{"formula": "Sn2GeSeTe2(11-20) surface", "sg": "P3m1, No. 156", "case": "4.3 Å film", "xc": "PBE", "⟨d_NN⟩ [Å]": 2.791, "slab thickness between the outermost nuclei [Å]": 2.110, "minimum interatomic distance [Å]": 2.580}
{"formula": "ordered Ge1.5Si1.5N4", "sg": "C2, No. 5", "case": "C_N center (site 2 of 4), 1 in 16", "xc": "PBEsol", "substitution energy E_sub [eV]": 3.03}
{"formula": "CaBe2Ge2-type LaIr2Si2(1 0 0) surface", "case": "8.4 Å film", "xc": "PBEsol", "electron work function [eV]": 4.08}
{"formula": "La2AuZn", "sg": "P4/mmm, No. 123", "xc": "PBE", "average DOS within approximately ±0.2 eV of the Fermi level [states/eV per atom]": 0.941, "avg. Fermi velocity v_F [10⁵ m/s]": 3.344, "Voigt–Reuss–Hill shear modulus [GPa]": 21.15, "E_Hill [GPa]": 56.15, "elastic modulus C11 [GPa]": 79.12, "elastic modulus C12 [GPa]": 47.72}